[HISS] Ga_As near the Al2O3/In0.5Ga0.5As(110) interface, 5.1 Å into the In0.5Ga0.5As from interface 1, the upper (110) face of In0.5Ga0.5As against Al2O3, site bonded to 2 Ga + 2 In (remark: one site in one model; shallow levels aren't counted): stable charge with the Fermi level at the VBM of In0.5Ga0.5As = 1 e, stable charge with the Fermi level at the CBM of In0.5Ga0.5As = -2 e